r2SCAN gives Si-site K in orthorhombic TiSi2 (titanium disilicide) (Cmcm, no. 63) (lowest-energy inequivalent site) a Bader charge of K of 0.43 e, a magnetic moment of K of 0 μB, a relaxation volume of 17.8 Å³, a shortest K-Ti distance of 2.72 Å and a shortest K-Si distance of 2.78 Å.
r2SCAN gives Cr diffusing by the vacancy mechanism in hexagonal Zr (zirconium) (P63/mmc, no. 194) (Zr-site substitutional–vacancy pair, vacancy also on the Zr site) a magnetic moment of Cr (in the lowest state) of 3.71 μB, a relaxation volume (in the lowest state) of -16.5 Å³ and a shortest Cr-Zr distance (in the lowest state) of 3.10 Å.
LDA predicts that wurtzite GaN with 4.17% Be and 4.17% Zr on the cation sublattice (no applied stress, one SQS realization with cell contents Ga44Be2Zr2N48) (remark: not checked against measurements) has a longitudinal sound speed along c at open circuit of 7.95 km/s.
transition-state theory on HSE06-D3(BJ)//r²SCAN+rVV10 predicts that the reaction O-Si(OH)(OEt)2* + H2O → O-Si(OH)2(OEt)* + EtOH (co-reactant's ligand exchange; following O-H* + Si(OEt)4 → O-Si(OEt)3* + EtOH and then O-Si(OEt)3* + H2O → O-Si(OH)(OEt)2* + EtOH; the grafted Si is bonded to one O of the surface) on α-cristobalite SiO2(101) with 4.9 single silanols per nm² (1.63 nm² cell) (remark: r2SCAN+rVV10 missed its lab check on barriers; a higher saddle may lie on the way) has a log10 of the rate of crossing the barrier in s⁻¹ (from the gas at 1 Torr, per free site, 100 °C) of -6.6, a log10 of the rate of crossing the barrier in s⁻¹ (from the gas at 1 Torr, per free site, 200 °C) of -5.0, a log10 of the rate of crossing the barrier in s⁻¹ (from the gas at 1 Torr, per free site, 300 °C) of -4.0, a log10 of the rate of crossing the barrier in s⁻¹ (from the gas at 1 Torr, per free site, 400 °C) of -3.3, a log10 of the rate constant of crossing the barrier in s⁻¹ (from the adsorbed state, 100 °C) of -4.8 and a log10 of the rate constant of crossing the barrier in s⁻¹ (from the adsorbed state, 200 °C) of -1.3.
r2SCAN gives tetragonal NbAl3 (niobium trialuminide) (I4/mmm, no. 139) (D022 structure, uniaxial tension along [001] at a constant hydrostatic pressure of 4 GPa, all other stress components relaxed, stress and strain measured from the hydrostatic state) a stiffness of the softest long-wavelength acoustic wave (at 15% tensile strain) of 39.7 GPa.
DD-RSH-CAM predicts that Pt on Ga's site in GaAl7N8 (Cm) (an ordered alloy) has a distance from the Pt atom to its nearest neighbour, N (charge +3) of 1.90 Å, a displacement of the Pt atom from the lattice site (charge +3) of 0.12 Å, a distance from the Pt atom to its nearest neighbour, N (charge +2) of 1.96 Å, a displacement of the Pt atom from the lattice site (charge +2) of 0.14 Å, a distance from the Pt atom to its nearest neighbour, N (charge +1) of 2.00 Å and a displacement of the Pt atom from the lattice site (charge +1) of 0.09 Å.
PBEsol on r²SCAN geometries predicts that interstitial Zr in amorphous HfO2 (defect charge 0, energetically preferred site of each cell, arithmetic mean over cells) (remark: not checked against measurements; a learned potential made the glass; charge or spin leaves the guest in some cells; the glass settled further in some cells; this method may prefer other sites) has a solution energy (against bulk Zr) of 0.78 eV and a solution energy (against a free Zr atom) of -6.00 eV.
HSE06 predicts that an O-vacancy complex with 2 N in place of 2 neighboring O, near the interface between amorphous SiO2 and the amorphous InGaZnO4 beneath it (d_int = 6.4 Å (in a-InGaZnO4, from interface #1)) (remark: one site in one model; a metastable level; the glass itself may hold the carrier; a nearby site is lower; a lower state of another sort isn't counted; includes a wider rearrangement of the stack; this method missed its lab check) has a transition level above valence band of amorphous InGaZnO4 (+3/+2) of 1.73 eV.
HISS predicts that B on C's site with added H near the SiO2/4H-SiC(11-20) interface (2.2 Å deep in the 4H-SiC, measured from interface 1) (remark: one site in one model; the passivant doesn't stay bonded at the defect; includes a wider rearrangement of the stack; its depth differs with its charge; the same calculation in HSE06 missed its lab check) has a transition level above valence band of 4H-SiC (+4/+3) of 0.00 eV, a transition level above valence band of 4H-SiC (+3/+2) of 0.16 eV and a transition level above valence band of 4H-SiC (+2/0) of 0.49 eV.
r2SCAN gives Mg at the coincidence interface of Ru(0001) with O-terminated α-quartz SiO2(0001) (most stable site, one solute atom per 0.82 nm², matched at 13:4 surface cells, rotated by 13.9°, SiO2 strained by -0.9% and -0.9%) (remark: an idealized interface, with no sites tried inside the SiO2; a lower, rearranged form isn't counted) a shortest Mg-O distance from the solute of 1.93 Å, a Bader charge of the Mg solute of 1.74 e and a Voronoi volume of the Mg solute of 13.9 Å³.
harmonic transition-state theory on optB88-vdW//rev-vdW-DF2 predicts that the reaction Al(Me-amd)I2* → Al(Me-amd)I* + I* on Al/Cu-terminated θ-CuAl2(101) (Me-amd: N,N'-dimethylacetamidinate) (remark: the same calculation in rev-vdW-DF2 missed its lab check on barriers; the saddle has no imaginary mode on a rigid slab) has a log10 of the forward rate constant in s⁻¹ (200 °C) of 12.0, a log10 of the forward rate constant in s⁻¹ (300 °C) of 12.1, a log10 of the forward rate constant in s⁻¹ (400 °C) of 12.2, a log10 of the backward rate constant in s⁻¹ (300 °C, per site at unit coverages) of 10.7 and a log10 of the reaction probability per collision from the gas (300 °C) of 0.0.
binary-encounter-Bethe (BEB) theory on Hartree-Fock orbitals with an ωB97M-V threshold gives gaseous BH2(OMe) (name: methoxyborane) (remark: this method missed its lab check) a peak total electron-impact ionization cross section of 6.60 Å².